When an O atom (bonded to 3 In at 2.07 to 2.09 Å) in amorphous In-Ga-Zn oxide (In:Ga:Zn = 10:1:1) (defect-free, quenched sample 6) is calculated with LAK on r2SCAN geometries (remark: such values missed their lab check; a learned potential made the glass), the NQCC C_Q for ¹⁷O is 4.36 MHz.
When the (Si_{Zr}–Y_{Zr}) defect complex in m-zirconia (charge 0, spin 1/2, about C1 symmetry, nucleus: Y with 7 O at 2.14 to 2.39 Å, part of the defect, 4.01 Å from the atom with the most spin) is calculated with HSE06 (remark: a lower, rearranged state exists), the net spin within the atom's Voronoi cell is 0.000 electrons.
When the reaction Ga(acnac)3* → Ga vacancy + Ga(acnac)3(g) (acnac = 4-iminopent-2-en-2-olate) at a top Ga atom (originally bonded to 3 F and 2 O) on fluorinated β-Ga2O3 (010) surface with an F coverage of 11.6 nm⁻² (1.37 nm² supercell) is calculated with RPBE//r2SCAN+rVV10 (remark: not checked against measurements; a state may be metastable; the surface is metastable, as it has a lower form), the energy required for desorption of the etch product is 1.54 eV.
We ran LDA on r2SCAN+rVV10 geometries on Zr substituting for Zn at the 180° domain wall on (21-30) in wurtzite ZnO (IDB* structure, kink-kink separation 2.5 cells, kink-mediated wall motion using the existing kinks, defect charge state q = +2, areal density 1/(89 Å²) on the wall) (remark: not checked against measurements) and found that its DW migration barrier, defect-free, same wall area is 0.524 eV.
When an O atom (bonded to 4 La at 2.25 to 3.15 Å; 6.3 Å from the defect's centre; 4.9 Å into the amorphous La2O3 from the other interface) at an O vacancy (charge +2; 3.5 Å into the amorphous La2O3 from the interface) in a stack of amorphous La2O3 film on amorphous HfO2 is calculated with r2SCAN ΔSCF on HSE06 geometries (remark: atoms' shifts narrowly missed their lab check; one small model of the interface; includes a wider rearrangement of the stack), the ΔE_B(O 1s) relative to the same atom in the defect-free system is 0.17 eV.
We ran rev-vdW-DF2 on cyclo[CH2CH2CH2CH2CH2CH] adsorbed on Al/Ru-terminated RuAl(110) and found that its minimum adsorbate–surface C–Ru distance is 2.23 Å, its minimum adsorbate–surface H–Ru distance is 1.80 Å, its max. C-H bond length (adsorbate) is 1.23 Å and its length of the longest C-C bond within the adsorbed species is 1.54 Å.
When the reaction Sn-O + H2O → Sn-OH + H-O of one molecule with one Sn-O bond in amorphous SnO2 (at one 2.05 Å bond picked for a low transition state, with the attacked Sn bonded to 5 O, and the leaving O to 3 Sn at angles of 106° and 126° to the bond) is calculated with rev-vdW-DF2 on r2SCAN+rVV10 geometries (remark: not checked against measurements; a learned potential made the glass; other bonds change too; the search is unsure in glasses with a metal), the energy of the molecular precursor state relative to the gas-phase molecule plus the empty glass is -0.34 eV.
When the point defect Ti_{Hf} in polar orthorhombic hafnium oxide (No. 29) (charge -1, spin 1/2, about C1 symmetry, nucleus: Ti with 7 O at 2.03 to 2.39 Å, part of the defect and with the most spin) is calculated with PBEsol on HSE06 geometries (remark: not checked against measurements; the electron may be partly the host's own), the e²qQ/h of ⁴⁷Ti is 51.3 MHz.
We ran ωB97M-V/C-PCM//B3LYP-D4 on the aqueous cleavage of the Si-O bond of SiF3-OAl(OH)3⁻ (a cluster model of a silicate of Al) by HF (3 further explicit waters, etchant at 1 mol/L, associative path) (remark: this method missed its lab check; in ωB97M-V/SMD it lies below a neighboring minimum, so is no barrier from that side; includes the metal's uptake of water; the metal may hold too few waters; forms with a further bridge, which can be much lower, were left out) and found that its free energy of the H-transfer transition state TS4 relative to the isolated reactants at 25 °C is -12.8 kJ mol⁻¹.
When Ir diffusing by the vacancy mechanism in tantalum (Ta) (No. 229) (Ta-site substitutional–vacancy pair, vacancy also on the Ta site) is calculated with r²SCAN, the QTAIM charge of Ir in the ground-state configuration is -2.08 e, the μ(Ir) in the lowest-energy state is 0 Bohr magnetons, the relaxation volume in the lowest-energy state is -13.2 Å3 and the closest Ir-Ta contact in the lowest-energy structure is 2.80 Å.
When the point defect Li_{i} in Zn4SeS3 (No. 215) (chemically ordered alloy) is calculated with r²SCAN, the Bader charge on Li for defect charge state q = +1 is 0.87 e.
We ran r2SCAN+rVV10//rev-vdW-DF2 on the reaction Ru(CH2CHCHCH2)(PhEt)* → Ru(PhEt)* + CH2CHCHCH2* on Ru(0001) precovered with 5.0 O per nm² (1.59 nm² cell, PhEt: ethylbenzene) (remark: the same calculation in rev-vdW-DF2 missed its lab check on clean surfaces' barriers; a pose with a barely broken bond is lower; an adsorbed state may be short-lived; the barrier may be far too high, as the path may not begin at the reactant's lowest pose; DFT didn't follow the whole path) and found that its forward activation barrier from the adsorbed reactant is 1.29 eV.